compound & system & method & remark & effective coordination number of Gd & mean bond length of Gd [Å] & effective coordination number of Hf & mean bond length of Hf [Å] & effective coordination number of O & mean bond length of O [Å] \\
\hline
monoclinic (P21/c) HfO2 with Gd on 6.25% of the cation sites and compensating vacancies on 1.56% of the O sites & clamped to the polar phase's (111) plane at 0% biaxial strain, in its own lowest orientation, one quasi-random Hf30Gd2O63 cell & r2SCAN+rVV10 & the monoclinic phase is strongly distorted & 6.6 & 2.315 & 6.2 & 2.115 & 3.2 & 2.125 \\